[DFT (r2SCAN)] rhombohedral Zn2SSe (space group No. 160), under an applied pressure of 1.5 GPa: calculated Eg (direct) = 2.117 eV
[hybrid DFT (HSE06)] rhombohedral NaLaIn2I6 (space group No. 146), -3% strain applied along the [0001] axis: calculated energy band gap = 3.48 eV